Simulation summary

## CuSrAsF in P4/nmm, #129
SevenNet-0 (machine-learned potential) results
shear modulus (Hill average): 21.65 GPa
Young's modulus (Hill average): 57.55 GPa
elastic constant C11: 97.47 GPa
elastic constant C12: 33.20 GPa
elastic constant C13: 43.54 GPa
elastic constant C33: 72.33 GPa

## InAg2BSe4 in I-4, #82
PET-OMAD-S (machine-learned potential) results
shear modulus (Hill average): 17.47 GPa
Young's modulus (Hill average): 48.01 GPa
elastic constant C11: 82.91 GPa
elastic constant C12: 56.00 GPa
elastic constant C13: 54.66 GPa
elastic constant C33: 77.91 GPa

## BaSb in P-6m2, #187
DFT (PBEsol) results
shear modulus (Hill average): 15.29 GPa
Young's modulus (Hill average): 39.31 GPa
elastic constant C11: 52.97 GPa
elastic constant C12: 31.47 GPa
elastic constant C13: 13.87 GPa
elastic constant C33: 52.95 GPa

## Al3RhRu3Ta in Amm2, #38
MACE-MPA-0 (machine-learned potential) results
shear modulus (Hill average): 123.2 GPa
Young's modulus (Hill average): 315.8 GPa
Poisson's ratio (Hill average): 0.282
longitudinal speed of sound in a polycrystal: 6.454 km/s
transverse speed of sound in a polycrystal: 3.556 km/s
elastic Debye temperature: 486.8 K

## Ni6Zn2N in P4/mmm
SevenNet-0 (machine-learned potential) results
shear modulus (Hill average): 56.36 GPa
Young's modulus (Hill average): 153.9 GPa
elastic constant C11: 262.9 GPa
elastic constant C12: 155.1 GPa
elastic constant C13: 159.3 GPa
elastic constant C33: 241.7 GPa

## MgO in F-43m, #216
DFT (PBEsol) results
shear modulus (Hill average): 45.59 GPa
Young's modulus (Hill average): 121.4 GPa
elastic constant C11: 145.7 GPa
elastic constant C12: 106.8 GPa
elastic constant C44: 79.66 GPa
experiment: MgO (cubic, Fm-3m): Young's modulus = 320 GPa; MgO (periclase, Fm-3m): shear modulus = 130.3 GPa (298 K)

## SnSi4C5 in I-4m2, #119
PET-MAD-S 1.6+D3(BJ) (machine-learned potential) results
shear modulus (Hill average): 152.2 GPa
Young's modulus (Hill average): 363.1 GPa
elastic constant C11: 445.4 GPa
elastic constant C12: 22.30 GPa
elastic constant C13: 125.3 GPa
elastic constant C33: 335.5 GPa

## RhRbNa2Cl6 in R3, #146
DFT (PBEsol) results
shear modulus (Hill average): 6.48 GPa
Young's modulus (Hill average): 16.87 GPa
elastic constant C11: 26.69 GPa
elastic constant C12: 11.65 GPa
elastic constant C13: 7.82 GPa

## Zn4CdSe4Te in Imm2, #44
Stillinger-Weber (force field) results
shear modulus (Hill average): 28.00 GPa
Young's modulus (Hill average): 73.50 GPa
Poisson's ratio (Hill average): 0.312
longitudinal speed of sound in a polycrystal: 4.331 km/s
transverse speed of sound in a polycrystal: 2.263 km/s
elastic Debye temperature: 258.4 K

## B4P2AsSb in P3m1, #156
PET-OMat-S (machine-learned potential) results
shear modulus (Hill average): 113.8 GPa
Young's modulus (Hill average): 264.3 GPa
elastic constant C11: 286.4 GPa
elastic constant C12: 61.03 GPa
elastic constant C13: 32.06 GPa
elastic constant C33: 349.7 GPa

## GaAu2Pd in Fmmm, #69
PET-OMat-S (machine-learned potential) results
shear modulus (Hill average): 22.54 GPa
Young's modulus (Hill average): 63.81 GPa
Poisson's ratio (Hill average): 0.415
longitudinal speed of sound in a polycrystal: 3.317 km/s
transverse speed of sound in a polycrystal: 1.263 km/s
elastic Debye temperature: 166.7 K

## MgCd4S5 in R3m
PET-MAD-S 1.6 (machine-learned potential) results
shear modulus (Hill average): 15.69 GPa
Young's modulus (Hill average): 43.29 GPa
elastic constant C11: 85.87 GPa
elastic constant C12: 48.96 GPa
elastic constant C13: 43.48 GPa
elastic constant C33: 94.13 GPa

## Bi4PtPd3Lu4 in P-43m, #215
PET-OMat-S (machine-learned potential) results
shear modulus (Hill average): 39.51 GPa
Young's modulus (Hill average): 102.2 GPa
elastic constant C11: 126.8 GPa
elastic constant C12: 60.57 GPa
elastic constant C44: 44.47 GPa
Poisson's ratio (Hill average): 0.294

## Ca4Nb2O9 in P63/m
SevenNet-l3i5+D3(BJ) (machine-learned potential) results
shear modulus (Hill average): 46.47 GPa
Young's modulus (Hill average): 121.2 GPa
elastic constant C11: 203.4 GPa
elastic constant C12: 105.7 GPa
elastic constant C13: 59.03 GPa
elastic constant C33: 124.4 GPa

## TiTa2Nb3 in P4/mmm
PET-OMAD-S (machine-learned potential) results
shear modulus (Hill average): 16.30 GPa
Young's modulus (Hill average): 47.14 GPa
elastic constant C11: 174.6 GPa
elastic constant C12: 127.2 GPa
elastic constant C13: 131.7 GPa
elastic constant C33: 169.7 GPa

## VCsCl6 in R-3, #148
PET-OMAD-S (machine-learned potential) results
shear modulus (Hill average): 5.48 GPa
Young's modulus (Hill average): 14.00 GPa
elastic constant C11: 18.22 GPa
elastic constant C12: 5.94 GPa
elastic constant C13: 4.83 GPa
elastic constant C33: 27.85 GPa